Computed values

HfZr3O8 (I-42m) was studied in r2SCAN meta-GGA, where its Raman shift of the strongest line equals 303 1/cm, its % of total integrated Raman intensity in the dominant peak equals 53, its scattering efficiency of the strongest Raman-active phonon equals 350 ×10⁻⁹ per cm per sr, its total Raman scattering efficiency S equals 660 ×10⁻⁹ per cm per sr and its isotropic average of the electronic dielectric tensor equals 4.99.
tetragonal Y2Mo3O12 (P-421m, #113) was studied in r2SCAN meta-GGA, where its Raman shift of the strongest line equals 979 1/cm, its % of total integrated Raman intensity in the dominant peak equals 20, its scattering efficiency of the strongest Raman-active phonon equals 160 ×10⁻⁹ per cm per sr, its total Raman scattering efficiency S equals 780 ×10⁻⁹ per cm per sr and its isotropic average of the electronic dielectric tensor equals 3.22.
tetragonal AgZn2AlO4 (I-42m, #121) was studied in r2SCAN meta-GGA, where its Raman shift of the strongest line equals 688 1/cm, its % of total integrated Raman intensity in the dominant peak equals 52, its scattering efficiency of the strongest Raman-active phonon equals 98 ×10⁻⁹ per cm per sr, its total Raman scattering efficiency S equals 190 ×10⁻⁹ per cm per sr and its isotropic average of the electronic dielectric tensor equals 4.17.
Within r2SCAN meta-GGA, orthorhombic Al2CO (Pna21, #33) is found to have a Raman shift of the strongest line of 449 1/cm, a % of total integrated Raman intensity in the dominant peak of 34, a scattering efficiency of the strongest Raman-active phonon of 250 ×10⁻⁹ per cm per sr, a total Raman scattering efficiency S of 740 ×10⁻⁹ per cm per sr and an isotropic average of the electronic dielectric tensor of 4.92.
Within r2SCAN meta-GGA, orthorhombic BaP10 (Cmc21, #36) is found to have a Raman shift of the strongest line of 382 1/cm, a % of total integrated Raman intensity in the dominant peak of 19, a scattering efficiency of the strongest Raman-active phonon of 2700 ×10⁻⁹ per cm per sr, a total Raman scattering efficiency S of 15000 ×10⁻⁹ per cm per sr and an isotropic average of the electronic dielectric tensor of 8.72.
orthorhombic MgSnAsP (I212121, #24) was studied in r2SCAN+rVV10 and r2SCAN, where its Raman shift of the strongest line equals 202 1/cm, its % of total integrated Raman intensity in the dominant peak equals 25, its scattering efficiency of the strongest Raman-active phonon equals 2000 ×10⁻⁹ per cm per sr, its total Raman scattering efficiency S equals 7900 ×10⁻⁹ per cm per sr and its isotropic average of the electronic dielectric tensor equals 8.83.
CaLaAl3O7 (Cmm2) was studied in r2SCAN meta-GGA, where its Raman shift of the strongest line equals 604 1/cm, its % of total integrated Raman intensity in the dominant peak equals 21, its scattering efficiency of the strongest Raman-active phonon equals 25 ×10⁻⁹ per cm per sr, its total Raman scattering efficiency S equals 120 ×10⁻⁹ per cm per sr and its isotropic average of the electronic dielectric tensor equals 3.13.
When ZrSiO4 (I41/amd) is measured, the electronic permittivity is 3.84 (zircon, above 10^12 Hz). ZrSiO4 (I41/amd) was studied in r2SCAN meta-GGA, where its Raman shift of the strongest line equals 1011 1/cm, its % of total integrated Raman intensity in the dominant peak equals 33, its scattering efficiency of the strongest Raman-active phonon equals 100 ×10⁻⁹ per cm per sr, its total Raman scattering efficiency S equals 310 ×10⁻⁹ per cm per sr and its isotropic average of the electronic dielectric tensor equals 3.87.